crystal	space group	system	method	remark	result
antiperovskite Cu4N	Pm-3m, No. 221	-	DFT (r2SCAN)	-	near-Fermi-level density of states (DOS, window half-width ≈ 0.2 eV) 0.333 states/eV per atom; G_VRH 55.59 GPa; Young's modulus (Voigt–Reuss–Hill average) 149.3 GPa; C11 270.1 GPa; C12 103.3 GPa; C44 42.14 GPa
Y5CSe4	I4/m	-	hybrid DFT (HSE06)	-	near-Fermi-level density of states (DOS, window half-width ≈ 0.2 eV) 0.390 states/eV per atom
Zn2Fe3Ge	R-3m	on the lattice of Mg2Fe3Ge	DFT (PBEsol)	-	near-Fermi-level density of states (DOS, window half-width ≈ 0.2 eV) 0.798 states/eV per atom; spin polarisation near the Fermi level -63.75 %; maximum local spin moment 2.102 Bohr magnetons; magnetocrystalline anisotropy per atom (positive favours an easy axis over an easy plane) -0.088 meV per atom; magnetocrystalline anisotropy energy density (positive for an easy axis) -1.022 MJ/m³; μ_orb of the most magnetic element 0.058 Bohr magnetons
MgPt4Ga3	R-3m	at 8 GPa	hybrid DFT (HSE06)	-	near-Fermi-level density of states (DOS, window half-width ≈ 0.2 eV) 0.200 states/eV per atom
Pd6BBi2	Fm-3m, No. 225	-	DFT (r2SCAN)	-	near-Fermi-level density of states (DOS, window half-width ≈ 0.2 eV) 0.462 states/eV per atom; G_VRH 19.32 GPa; Young's modulus (Voigt–Reuss–Hill average) 55.29 GPa; C11 162.0 GPa; C12 118.0 GPa; C44 17.73 GPa
Y2IrCu3	R-3m	-	DFT (PBEsol)	-	near-Fermi-level density of states (DOS, window half-width ≈ 0.2 eV) 0.596 states/eV per atom
NiPd2Si4	C2/m, No. 12	+0.8% uniaxial deformation along [100]	DFT (PBEsol)	doubtful: it relaxed to a cell whose proportions differ from the given one's by over 8%	near-Fermi-level density of states (DOS, window half-width ≈ 0.2 eV) 0.334 states/eV per atom; total energy per atom referenced to zero strain 0.245 meV per atom; uniaxial normal stress (compression negative) 0.605 GPa
Sc5Pt4Sn	P4/mmm	+2.4% uniaxial strain along [100], other dimensions held	DFT (PBEsol)	-	near-Fermi-level density of states (DOS, window half-width ≈ 0.2 eV) 0.653 states/eV per atom; uniaxial normal stress (compression negative) 2.910 GPa